DFT results

compound & symmetry & case & functional & result \\
\hline
monoclinic Al$_{2}$Au$_{2}$NbV & No. 12 & - & hybrid DFT (HSE06) & density of states within about 0.4 eV of the Fermi level 0.379 states/eV per atom; spin polarisation near the Fermi level -5.82 %; largest spin moment on one atom 2.494 μB \\
orthorhombic C$_{6}$Ta$_{5}$W & No. 21 & - & hybrid DFT (HSE06) & density of states within about 0.4 eV of the Fermi level 0.301 states/eV per atom \\
orthorhombic O$_{8}$Ti$_{3}$W & No. 71 & - & DFT (r2SCAN) & density of states within about 0.4 eV of the Fermi level 0.389 states/eV per atom; spin polarisation near the Fermi level 57.03 %; largest spin moment on one atom 0.589 μB \\
monoclinic C$_{2}$CrN$_{4}$Nb$_{4}$V & No. 8 & biaxially strained by +1.5% in the (100) plane & hybrid DFT (HSE06) & density of states within about 0.4 eV of the Fermi level 0.258 states/eV per atom; energy relative to the unstrained cell 10.22 meV/atom; mean in-plane stress, positive in tension 10.66 GPa \\
LiSn & P2/m & - & DFT (PBEsol) & density of states within about 0.4 eV of the Fermi level 0.290 states/eV per atom \\
hexagonal GePdTi & No. 189 & - & DFT (LDA) & density of states within about 0.4 eV of the Fermi level 0.638 states/eV per atom \\
orthorhombic Au$_{2}$CdLaZn & No. 22 & - & r2SCAN+D3(BJ)-ATM & density of states within about 0.4 eV of the Fermi level 0.490 states/eV per atom; energy of mixing from LaAu2Zn2 and LaAu2Cd2 in the I4/mmm structure 21.75 meV/atom \\
Ba3Rh6ZnCd2 & C2/m & - & DFT (r2SCAN) & density of states within about 0.4 eV of the Fermi level 0.681 states/eV per atom; highest zone-centre vibration of the computed cell 221.5 cm⁻¹; energy of mixing from BaRh2Zn and BaRh2Cd in the R-3m structure 5.797 meV/atom \\
hexagonal Ag$_{3}$AlB$_{8}$ & No. 191 & - & DFT (r2SCAN) & density of states within about 0.4 eV of the Fermi level 0.216 states/eV per atom \\
cubic AlCo$_{4}$Si$_{3}$ & No. 229 & - & PBEsol+SOC & density of states within about 0.4 eV of the Fermi level 0.559 states/eV per atom; largest spin moment on one atom 0.651 μB; largest orbital moment on one atom, in size 0.018 μB \\
tetragonal Fe$_{2}$Hf$_{3}$Ni & No. 123 & - & vdW-DF2 & density of states within about 0.4 eV of the Fermi level 0.843 states/eV per atom \\
orthorhombic Co$_{3}$Mo$_{2}$Ti$_{3}$V$_{3}$W & No. 44 & - & hybrid DFT (HSE06) & density of states within about 0.4 eV of the Fermi level 0.403 states/eV per atom; energy of mixing from TiVMoCo and TiVWCo in the F-43m structure -0.732 meV/atom \\